DFT results

[r2SCAN+rVV10] a 4-layer stack of WSe2 in AbA BcB AbA BcB stacking, sites lettered from the bottom, anions in capitals: vertical distance between the adjacent surface atomic planes of layers 1 and 2, counted from the bottom = 3.281 Å, vertical distance between the adjacent surface atomic planes of layers 2 and 3, counted from the bottom = 3.276 Å, vertical distance between the adjacent surface atomic planes of layers 3 and 4, counted from the bottom = 3.281 Å
[r2SCAN+rVV10] 5-layer WS2 with AbA CaC AcA CbC BcB stacking, sites lettered from the bottom, anions in capitals: vertical distance between the adjacent surface atomic planes of layers 1 and 2, counted from the bottom = 3.126 Å, vertical distance between the adjacent surface atomic planes of layers 2 and 3, counted from the bottom = 3.126 Å, vertical distance between the adjacent surface atomic planes of layers 3 and 4, counted from the bottom = 3.117 Å, vertical distance between the adjacent surface atomic planes of layers 4 and 5, counted from the bottom = 3.134 Å
[r2SCAN+rVV10] a stack of MoSe2, MoSe2 and WSe2 (bottom to top) in AbA CaC AcA stacking, sites lettered from the bottom, anions in capitals, strained to a common lattice (remark: not checked against measurements): vertical distance between the adjacent surface atomic planes of layers 1 and 2, counted from the bottom = 3.250 Å, vertical distance between the adjacent surface atomic planes of layers 2 and 3, counted from the bottom = 3.257 Å
[rev-vdW-DF2] 4-layer stack of BN in Ab Ca Ab Ba stacking, sites lettered from the bottom, anions in capitals (remark: not checked against measurements): vertical distance between the adjacent surface atomic planes of layers 1 and 2, counted from the bottom = 3.270 Å, vertical distance between the adjacent surface atomic planes of layers 2 and 3, counted from the bottom = 3.260 Å, vertical distance between the adjacent surface atomic planes of layers 3 and 4, counted from the bottom = 3.289 Å
[DFT-LDA] 4L-MoSe2 (AbA/BcB/CaC/BcB), sites lettered from the bottom, anions in capitals (remark: not checked against measurements): vertical distance between the adjacent surface atomic planes of layers 1 and 2, counted from the bottom = 3.039 Å, vertical distance between the adjacent surface atomic planes of layers 2 and 3, counted from the bottom = 3.044 Å, vertical distance between the adjacent surface atomic planes of layers 3 and 4, counted from the bottom = 3.040 Å
[r2SCAN+rVV10] 5-layer-thick MoS2 film stacked AbA-BcB-AbA-CaC-AbA, sites lettered from the bottom, anions in capitals: vertical distance between the adjacent surface atomic planes of layers 1 and 2, counted from the bottom = 3.101 Å, vertical distance between the adjacent surface atomic planes of layers 2 and 3, counted from the bottom = 3.093 Å, vertical distance between the adjacent surface atomic planes of layers 3 and 4, counted from the bottom = 3.093 Å, vertical distance between the adjacent surface atomic planes of layers 4 and 5, counted from the bottom = 3.103 Å
[DFT-LDA] a 3-layer stack of H-MoTe2 in AbA BcB CaC stacking, sites lettered from the bottom, anions in capitals (remark: not checked against measurements): vertical distance between the adjacent surface atomic planes of layers 1 and 2, counted from the bottom = 3.333 Å, vertical distance between the adjacent surface atomic planes of layers 2 and 3, counted from the bottom = 3.334 Å